[rVV10] WVS2Se2 (P1), point defect As_S (site 4 of 4), substitution level 1/8: density of states within about 0.4 eV of the Fermi level = 0.640 states/eV per atom
[optB88-vdW] wurtzite InAs (P63mc), Cu substituting for In, 1 in 18: calculated gap between filled and empty levels = 0.000 eV
[DFT (PBEsol)] CoNi2Sn4 (C2/m), (110) surface, 7.6 Å thick: work function = 4.49 eV
[r2SCAN meta-GGA] YRh2Sn (P4/mmm), point defect Pb_Sn, substitution level 1/8: substitution energy = 0.70 eV
[r2SCAN meta-GGA] V2AlC MAX phase (P63/mmc), point defect Cl_C, substitution level 1/8: density of states within about 0.4 eV of the Fermi level = 0.577 states/eV per atom
[MACE-MPA-0 (machine-learned potential)] La2AuGe (P4/mmm), neutral point defect La_Au, 32-site supercell, all Δμ = 0 relative to the elemental phases: formation energy = 1.81 eV
[DFT (PBEsol)] SrCaIrPtSn4 (Amm2): bulk modulus = 72 GPa
[rev-vdW-DF2] Mo3S2Se4 (Cm): formation energy = -0.80 eV/atom